Compound  Symmetry  Case  Method  Result
inverse Heusler Fe₂CoSi  -  (110) surface plane, 5.9 Å film  r2SCAN meta-GGA  mean nearest-neighbour distance 2.389 Å; slab thickness between the outermost nuclei 4.226 Å; shortest interatomic distance 2.372 Å
MgPdAuZn  F-43m  (110) surface, 13.3 Å film  r2SCAN meta-GGA  mean nearest-neighbour distance 2.677 Å; slab thickness between the outermost nuclei 11.40 Å; shortest interatomic distance 2.604 Å
Ba3CaMg  Cmcm  (001) surface, 12.5 Å film  r2SCAN meta-GGA  mean nearest-neighbour distance 3.752 Å; slab thickness between the outermost nuclei 9.924 Å; shortest interatomic distance 3.618 Å
InGa2As3  C2221  (110) surface, 16.5 Å film  r2SCAN meta-GGA  mean nearest-neighbour distance 2.510 Å; slab thickness between the outermost nuclei 15.28 Å; shortest interatomic distance 2.432 Å
YPdAuAg  I-4m2  (100) surface, 4.2 Å film  r2SCAN meta-GGA  mean nearest-neighbour distance 2.813 Å; slab thickness between the outermost nuclei 2.629 Å; shortest interatomic distance 2.788 Å
trigonal AlSnO₃  P3̄1m  (101̄1) surface plane, 10.8 Å film  HSE06 hybrid DFT  mean nearest-neighbour distance 1.865 Å; slab thickness between the outermost nuclei 9.999 Å; shortest interatomic distance 1.774 Å
YPt2Cu  I4/mmm  (100) surface, 4.1 Å film  r2SCAN meta-GGA  mean nearest-neighbour distance 2.730 Å; slab thickness between the outermost nuclei 2.576 Å; shortest interatomic distance 2.693 Å
CaLa3Pt2  Pmc21  (110) surface, 4.3 Å film  DFT (PBEsol)  mean nearest-neighbour distance 2.804 Å; slab thickness between the outermost nuclei 3.485 Å; shortest interatomic distance 2.759 Å
Zr2Ti2N3  C2/m  (110) surface, 9.0 Å film  r2SCAN meta-GGA  mean nearest-neighbour distance 2.079 Å; slab thickness between the outermost nuclei 8.141 Å; shortest interatomic distance 1.990 Å
ζ-V₄C₃  -  (101̄1) surface plane, 10.0 Å film  r2SCAN meta-GGA  mean nearest-neighbour distance 1.965 Å; slab thickness between the outermost nuclei 9.538 Å; shortest interatomic distance 1.875 Å
Ir2PdGa3  P4/mmm  (110) surface, 6.2 Å film  r2SCAN meta-GGA  mean nearest-neighbour distance 2.581 Å; slab thickness between the outermost nuclei 4.583 Å; shortest interatomic distance 2.527 Å
trigonal AuCuSn₂  P3̄m1  (101̄0) surface plane, 7.3 Å film  r2SCAN meta-GGA  mean nearest-neighbour distance 2.636 Å; slab thickness between the outermost nuclei 6.156 Å; shortest interatomic distance 2.472 Å
Co2Ni  I41/amd  (001) surface, 5.2 Å film  DFT (PBEsol)  mean nearest-neighbour distance 2.415 Å; slab thickness between the outermost nuclei 3.375 Å; shortest interatomic distance 2.411 Å
tetragonal Ti₃Rh₂Pd  P4/mmm  (110) surface plane, 4.1 Å film  r2SCAN meta-GGA  mean nearest-neighbour distance 2.558 Å; slab thickness between the outermost nuclei 2.218 Å; shortest interatomic distance 2.524 Å
theta-CuGa₂  P4/mmm  (001) surface plane, 5.8 Å film  r2SCAN meta-GGA  mean nearest-neighbour distance 2.616 Å; slab thickness between the outermost nuclei 3.396 Å; shortest interatomic distance 2.616 Å
IrNi2  I4/mmm  (001) surface, 15.4 Å film  r2SCAN meta-GGA  mean nearest-neighbour distance 2.488 Å; slab thickness between the outermost nuclei 13.59 Å; shortest interatomic distance 2.465 Å
tetragonal HfPt₂Au  P4/mmm  (110) surface plane, 9.7 Å film  r2SCAN meta-GGA  mean nearest-neighbour distance 2.731 Å; slab thickness between the outermost nuclei 7.806 Å; shortest interatomic distance 2.696 Å
orthorhombic TiTa₂Ge₆  C222  (001) surface plane, 6.7 Å film  r2SCAN meta-GGA  mean nearest-neighbour distance 2.599 Å; slab thickness between the outermost nuclei 4.846 Å; shortest interatomic distance 2.557 Å
tetragonal RhCu₄Zn₅  P4/mmm  (101) surface plane, 5.8 Å film  r2SCAN meta-GGA  mean nearest-neighbour distance 2.470 Å; slab thickness between the outermost nuclei 5.591 Å; shortest interatomic distance 2.416 Å
tetragonal Zr₂TiNb₂N₅  I4mm  (110) surface plane, 4.4 Å film  r2SCAN meta-GGA  mean nearest-neighbour distance 2.134 Å; slab thickness between the outermost nuclei 2.488 Å; shortest interatomic distance 2.080 Å
Y2Se3  C2/c  (010) surface, 12.0 Å film  HSE06 hybrid DFT  mean nearest-neighbour distance 2.750 Å; slab thickness between the outermost nuclei 10.11 Å; shortest interatomic distance 2.682 Å
cubic NiCuTe  F4̄3m  (110) surface plane, 8.2 Å film  DFT (PBEsol)  mean nearest-neighbour distance 2.427 Å; slab thickness between the outermost nuclei 6.618 Å; shortest interatomic distance 2.387 Å
NiCu3Al  R3m  (11-20) surface, 9.1 Å film  DFT (PBEsol)  mean nearest-neighbour distance 2.435 Å; slab thickness between the outermost nuclei 8.438 Å; shortest interatomic distance 2.322 Å
tetragonal SrTe₃  P4̄2₁m  (100) surface plane, 3.9 Å film  DFT (PBEsol)  mean nearest-neighbour distance 3.096 Å; slab thickness between the outermost nuclei 2.748 Å; shortest interatomic distance 3.033 Å
AgZnVO₄  -  (100)-oriented film, about 8 Å thick, with Se for the outermost O  DFT (PBEsol)  mean nearest-neighbour distance 1.933 Å; thickness between the outermost atoms 8.465 Å; separation between a replacement atom and the closest atom in the rest of the thin film 2.287 Å
BeZnS₂  -  (010)-oriented film, about 7 Å thick ({110} on the underlying cubic axes), with Se for the outermost S  DFT (PBEsol)  mean nearest-neighbour distance 2.130 Å; thickness between the outermost atoms 6.254 Å; separation between a replacement atom and the closest atom in the rest of the thin film 2.130 Å
NiAl3  Pnma  (001) surface, 7.2 Å film  r2SCAN meta-GGA  mean nearest-neighbour distance 2.330 Å; slab thickness between the outermost nuclei 5.133 Å; shortest interatomic distance 2.252 Å
orthorhombic ordered Cd₀.₂Hg₀.₈Te  Imm2  (100) surface plane, 6.9 Å film  r2SCAN meta-GGA  mean nearest-neighbour distance 2.793 Å; slab thickness between the outermost nuclei 5.045 Å; shortest interatomic distance 2.774 Å
tetragonal CrRh₃  I4/mmm  (100) surface plane, 3.7 Å film  DFT (PBEsol)  mean nearest-neighbour distance 2.405 Å; slab thickness between the outermost nuclei 2.198 Å; shortest interatomic distance 2.374 Å
trigonal Li₂CeN₂  P3̄m1  (101̄1) surface plane, 8.0 Å film  r2SCAN meta-GGA  mean nearest-neighbour distance 2.115 Å; slab thickness between the outermost nuclei 6.608 Å; shortest interatomic distance 2.046 Å
Sc3Ru2Ir  P-3m1  (10-10) surface, 3.9 Å film  r2SCAN meta-GGA  mean nearest-neighbour distance 2.491 Å; slab thickness between the outermost nuclei 3.128 Å; shortest interatomic distance 2.357 Å
trigonal ScGaAl₂O₆  P3̄m1  (101̄0) surface plane, 5.4 Å film  r2SCAN meta-GGA  mean nearest-neighbour distance 1.849 Å; slab thickness between the outermost nuclei 4.710 Å; shortest interatomic distance 1.714 Å